CdCrMnS$_{4}$ [Imma]
functional: DFT-r2SCAN
3p-projected electron count per S site in the occupied bands: 4.9
barycentre of the filled part of the S 3p band referenced to the Fermi energy: -3.41 eV

Bi$_{2}$K$_{3}$NpTe$_{6}$ [C2/m]
functional: r²SCAN+rVV10
largest spin magnetic moment in an atom-centered sphere: 3.85 μ_B

LaMg$_{3}$Pd [P2$_{1}$/m]
functional: DFT-r2SCAN
absorptive part of the interband relative permittivity at 3 eV: 7.8
absorptive part of the interband relative permittivity at 5 eV: 4.0

Ga$_{2}$InS$_{6}$Y [C2/c]
functional: r²SCAN + spin-orbit coupling
r2SCAN band gap with spin-orbit coupling: 1.79 eV

CrNi$_{2}$Pt [P4/mmm]
functional: DFT-r2SCAN
real part of the dielectric function at 633 nm: -5.4
absorptive part ε$_{2}$ of the complex permittivity for 633 nm light: 45

La$_{2}$PtRh$_{4}$Sn$_{3}$ [P$\bar{4}$m2]
functional: DFT-r2SCAN
average Bader charge of La: 1.62 e
average Bader charge of Rh: -0.82 e
average Bader charge of Pt: -0.85 e
average Bader charge of Sn: 0.29 e

HfPd$_{5}$Pt$_{6}$ [P2/m]
functional: DFT-r2SCAN
5d-projected electron count per Hf site in the occupied bands: 2.8
barycentre of the filled part of the Hf 5d band referenced to the Fermi energy: -3.62 eV
4d-projected electron count per Pd site in the occupied bands: 9.3
barycentre of the filled part of the Pd 4d band referenced to the Fermi energy: -2.78 eV
5d-projected electron count per Pt site in the occupied bands: 9.0
barycentre of the filled part of the Pt 5d band referenced to the Fermi energy: -3.17 eV

GeO2 [C2]
functional: r²SCAN shifted to the HSE06 gap
direct-transition absorption onset at α = 1 × 10⁴ cm⁻¹: 6.09 eV
computed absorption edge offset above E$_{g}$: 0.47 eV
direct-transition absorption onset at α = 10 × 10⁴ cm⁻¹: 6.45 eV
α at 589 nm (direct transitions only): 0.00 per μm
maximum theoretical PV efficiency for a 0.5-micrometer-thick absorber (direct absorption only): 0.0 %